Calculated properties

1. atomic F adsorbed on a free sheet of graphene, coverage 0.77 per nm²: r2SCAN+rVV10 shortest interfacial F-C bond, adsorbate F to substrate C 1.52 Å